First-principles data

We ran r²SCAN+DMFT at 600 K with no U on the anions on the niobium vanadium oxide Nb2V4O9 (P-3c1) (double counting: following, bands: r2scan, kelvin: 600, wavelength: 633) and found that its solar absorptance α_s of a 200 nm thick film (DMFT) is 71 %.
We ran r²SCAN+DMFT at 600 K with no U on the anions on triclinic perovskite BiNiO3 (double counting: following, bands: r2scan, kelvin: 600, wavelength: 633) and found that its solar absorptance α_s of a 200 nm thick film (DMFT) is 90 %.